First-principles data

Q: What does r²SCAN give for P_O (next to 1 Hf and 2 Ti) in Hf3Ti3N4O6 (Amm2, no. 38) (site fraction 1/18) (remark: doubtful)?
A: The energy of substitution is 6.5 eV.

Task: estimate the r2SCAN+D3(BJ) result for WMoReS6 (Cm).
Answer: DOS within ~0.2 eV of E_F 0.409 states/eV per atom

Q: What does r²SCAN give for a (100)-oriented surface of YRh2Si2 (I4/mmm, no. 139) (8.0 Å slab)?
A: The surface energy per unit area is 2.1 J/m2.

Q: What does GGA-PBE give for a neutral Ta-on-Li antisite in LiTaO3 (Cmcm) (30-atom cell)?
A: The average outward movement of the atoms coordinating the defect site is -0.033 angstrom and the max. displacement of host atoms is 0.240 angstrom.

Q: What does PET-OMat-S (machine-learned potential) give for Pd2Ni5 (C2/m, no. 12)?
A: The softest optical mode frequency at q = 0 (negative if unstable) is 112.8 cm^-1.

Q: What does GGA-PBEsol give for V_N[0] (next to 3 In and 3 Sc) in Sc2InN3 (P-3m1, no. 164) (24-site supercell)?
A: The average outward movement of the atoms coordinating the defect site is 0.029 angstrom and the max. displacement of host atoms is 0.085 angstrom.

Q: What does MACE-MPA-0 (machine-learned potential) give for HfHgO3 (R32, no. 155)?
A: The K_0 is 46 GPa.

Task: estimate the vdW-DF result for a (010)-oriented surface of GeSnO4 (Cmmm, no. 65) (6.6 Å slab).
Answer: ionization potential (IP) 7.7 eV

Task: estimate the PET-MAD-S 1.6 (machine-learned potential) result for MgZn7O8 (Fm-3m).
Answer: cell volume per atom 10 Å³ per atom

Q: What does GGA-PBE give for Hf_Ge[0] in hafnium germanate (I41/a, no. 88) (pure-element reservoirs, 24-atom supercell)?
A: The formation enthalpy is -4.8 eV.

Task: estimate the r²SCAN result for V_Cl[0] (5-fold site) in Li6MgCl8 Suzuki phase (30-site supercell).
Answer: total spin moment per cell 1 Bohr magnetons and largest local spin magnetic moment μ_spin 0.060 Bohr magnetons

Q: What does LDA give for a 2D sheet of InGaSe2 (P63mc, no. 186) (3L) (remark: doubtful)?
A: The CBM depth below vacuum is 4.5 eV.

Task: estimate the GGA-PBEsol result for C_N (site 2 of 2) in beta-silicon nitride (12.5% C-doped).
Answer: total spin moment per cell 0.994 Bohr magnetons and largest local spin magnetic moment μ_spin 0.340 Bohr magnetons

Q: What does optB88-vdW give for a sheet of ZrNCl (R-3m) (2 layers)?
A: The ionization potential (IP) is 6.9 eV.

Q: What does r²SCAN give for a (100)-oriented surface of Co2GeSi (C2/m, no. 12) (11.6 Å slab)?
A: The DOS within ~0.2 eV of E_F is 0.595 states/eV per atom.

Task: estimate the r²SCAN result for FeNiB (Fmmm, no. 69).
Answer: net magnetic moment μ 0.8 μ_B/atom

Task: estimate the HSE06@PBE result for a (010)-oriented surface of TlGaAlP3 (Imm2, no. 44) (8.0 Å slab).
Answer: calculated minimum direct band gap 1.796 eV

Task: estimate the GGA-PBE result for Ag substituting for Cu in RbCuHfN2 (P-4m2) (1 in 6).
Answer: calculated occupied-unoccupied gap 0.153 eV

Q: What does BLYP+D3(BJ) give for a (001)-oriented surface of cubic strontium disilicide (4.9 Å slab) (remark: doubtful: it includes the strain energy of another functional's geometry)?
A: The surface energy per unit area is 1.2 J/m2.

Task: estimate the r²SCAN result for Hf3Co2Si3 (Cmcm).
Answer: cell parameter a 3.800 angstrom, length of lattice vector b 9.900 angstrom and c-axis lattice parameter 12.71 angstrom

Q: What does GGA-PBEsol give for a (11-20)-oriented surface of Al2PAs (R3m, no. 160) (3.9 Å slab)?
A: The surface energy per unit area is 0.7 J/m2.

Q: What does r²SCAN give for a (11-20)-oriented surface of InGaAs2 (P3m1, no. 156) (4.1 Å slab)?
A: The surface energy per unit area is 0.4 J/m2.

Q: What does GGA-PBEsol give for PdNi3 (Pmmm, no. 47)?
A: The DOS within ~0.2 eV of E_F is 1.643 states/eV per atom, the average electron speed at the Fermi level is 2.254 10⁵ m/s, the spin polarisation in the vicinity of the Fermi level is -79.42 %, the G_Hill is 87.71 GPa, the Young's modulus E in the Hill approximation is 231.8 GPa and the largest local spin magnetic moment μ_spin is 0.709 Bohr magnetons.

Q: What does GGA-PBEsol give for a (11-20)-oriented surface of In2CS (P3m1, no. 156) (7.6 Å slab)?
A: The average nearest-neighbor distance ⟨d_NN⟩ is 2.235 angstrom, the vertical distance between the film's topmost and bottommost nuclei is 6.040 angstrom and the minimum atomic pair distance r_min is 2.092 angstrom.

Q: What does GGA-PBEsol give for Zr6AlSn (Pm-3)?
A: The DOS within ~0.4 eV of E_F is 1.192 states/eV per atom.

Q: What does GGA-PBE give for the (11-20) surface of BaHfS3 (P3m1) (6.7 Å film)?
A: The ionization potential (IP) is 5.4 eV.

Q: What does r²SCAN give for As_i[0] in GaB6As (C2, no. 5) (32-site supercell)?
A: The DOS within ~0.4 eV of E_F is 0.126 states/eV per atom.

Q: What does PBE+D3(BJ) give for V_Al[0] in aluminum arsenide (As-rich limit, 32-atom supercell)?
A: The formation enthalpy is 3.3 eV.

Q: What does GGA-PBE give for a (11-20)-oriented surface of Cu2CdSn (P-6m2, no. 187) (4.2 Å slab)?
A: The surface energy per unit area is 0.8 J/m2.

Task: estimate the GGA-PBE result for Mg2TiGeO6 (R3, no. 146).
Answer: cell parameter a 5.064 angstrom and c-axis lattice parameter 13.94 angstrom

Q: What does GGA-PBE give for S_P in B2PN (P-4m2, no. 115) (12.5% S-doped) (remark: doubtful)?
A: The total spin moment per cell is 0.153 Bohr magnetons and the largest local spin magnetic moment μ_spin is 0.003 Bohr magnetons.

Task: estimate the GGA-PBE result for a (100)-oriented surface of Cs2Se3 (Cmc21, no. 36) (16.2 Å slab).
Answer: average nearest-neighbor distance ⟨d_NN⟩ 2.883 angstrom, vertical distance between the film's topmost and bottommost nuclei 15.66 angstrom and minimum atomic pair distance r_min 2.373 angstrom